TiBr4 (C2/c), ε_biax = +2.4% in the (001) plane, all other strains zero
functional: PBE+D3(BJ)
conduction-band effective mass: 3.83 m₀

HfO2 (P3121), +4.5% shear strain between [11-20] and [1-100]
functional: DFT-PBEsol
conduction-band effective mass: 0.62 m₀

Ge2N2O (Cmc21), +2% biaxial strain in the (100) plane
functional: DFT-PBE
conduction-band effective mass: 0.30 m₀

Ta3VO10 (Pm), at 4 GPa
functional: DFT-PBEsol
conduction-band effective mass: 0.72 m₀